## HfRa2O4 (space group I4/mmm)
hybrid DFT (HSE06) results
ΔH_f: -3.09 eV/atom

## CeSr2S4 (space group Pbam)
a photodiode's simulation (drift-diffusion, with HSE06's gap and AMSET on r2SCAN's bands) results
remark: for evenly absorbed light, since the calculation absorbs none
photodiode f_3dB: 0.09 GHz
saturation current density J_sat: 24.4 A/cm²

## W2ReC3 (space group P-62c), (10-10) surface
DFT-PBEsol results
γ_surf: 3.89 J m-2

## wurtzite BeTe (space group P63mc), carriers: holes
full matrix elements in PBEsol, on HSE06's bands results
mobility of holes computed using the full matrix elements: 800 cm2/V·s

## Cr5O12 (space group Pbcn), temperature: 300
Boltzmann equation in r2SCAN+U results
average frequency-normalised phonon broadening at room temperature at the r2SCAN+U level: 1.0 %

## (152)-oriented AlGe2As surface (space group Pmm2)
DFT (r2SCAN) results
remark: may be polar
γ_surf: 1.03 J m-2

## BiLuTeO6 (space group P212121)
DFT (r2SCAN) results
average volume per atom: 13.4 Å³ per atom

## RhPt (space group P2/m)
DFT-PBEsol results
ΔH_f: 0.02 eV/atom

## Nb3TiAg8Sr3O13 (space group C2)
r2SCAN+rVV10 results
D_calc: 6.82 g/cm3
formation energy with respect to competing phases: 48 meV/atom
cohesive energy: 5.59 eV/atom
DOS at E_F: 0.09 per eV per atom

## Sn2KCsO3 (space group R-3m)
r2SCAN+rVV10 results
calculated E_gap: 1.32 eV

## Sc2CaO4 (space group Fd-3m)
DFT (r2SCAN) results
K_0: 145 GPa

## GaSbSe (space group Pnma), carriers: holes
full matrix elements in PBEsol, on HSE06's bands results
remark: not converged
mobility of holes computed using the full matrix elements: 280 cm2/V·s

## BiIrMg (space group F-43m)
r2SCAN+rVV10 results
average volume per atom: 21.5 Å³ per atom

## NbHfBa2O6 (space group Fm-3m)
r2SCAN+rVV10, from the Fermi surface results
average plasma frequency ω_p: 3.38 eV

## AgCu2Pd4H3 (space group I4mm), spin-orbit: if heavy
r2SCAN with the coupling to phonons results
γ (r2SCAN, with SOC correction if any): 6.91 mJ/(mol K²)

## Ba6HfTe4S6 (space group P-3)
r2SCAN+rVV10 results
G: 16 GPa
Young modulus: 41 GPa

## TiBr2 (space group P63/mmc)
HSE06+D3 results
ΔH_f: -1.33 eV/atom
experiment: TiBr2 (P-3m1): formation enthalpy -402 kJ/mol (298 K)

## AlTbB4 (space group Cmmm)
DFT (r2SCAN) results
r2SCAN resistivity of a square wire of width 8 nm at room temperature: 17.6 μΩ·cm

## In3AuPd2Ti3Li2 (space group I-4m2)
DFT (r2SCAN) results
D_calc: 8.00 g/cm3
formation energy with respect to competing phases: 25 meV/atom
cohesive energy: 3.74 eV/atom

## InGa3S4 (space group P21/m)
hybrid DFT (HSE06) results
calculated E_g^dir: 2.41 eV

## GeSiP2H2 (space group Cm)
DFT (r2SCAN) results
D_calc: 2.60 g/cm3
formation energy with respect to competing phases: 34 meV/atom
cohesive energy: 3.38 eV/atom

## (110)-oriented HgCaO2 surface (space group Cmcm)
DFT (r2SCAN) results
work function φ: 3.05 eV

## ternary skutterudite Ge3Ir2Se3
strained cells' stresses (r2SCAN) results
longitudinal elastic constant c_l (input to AMSET): 223 GPa

## Ta3La2O8S2 (space group Pnnm)
DFT (r2SCAN) results
D_calc: 7.51 g/cm3
formation energy with respect to competing phases: -15 meV/atom
cohesive energy: 7.12 eV/atom